| formula | system | method | remark | activation energy of the reaction from the adsorbed state, from the local Arrhenius slope at 250 °C [eV] | log10(k/s⁻¹) from the adsorbed state at 250 °C | log10 of the reverse rate constant in s⁻¹ at 250 °C | log10 of the reaction probability at 250 °C |
|---|---|---|---|---|---|---|---|
| methylated amorphous SiO2 (a model of SiOCH), with 2.8 Si-CH3 and 1.4 OH per nm² | reaction [CO2]H* + RuO4 → [CO2]ORuO2(OH)* at a full inhibitor layer of HCOOH (bound by HCOOH + OH* → CHO2* + H2O; 1.4 per nm²), 1.45 nm² cell, gas at 10 Pa | transition-state theory on optB88-vdW//r2SCAN+rVV10 | not checked against measurements; one patch of a glass that a learned potential made; the slab may have a lower form; with estimated vibrations | 0.76 | 4.5 | -3.9 | -6.0 |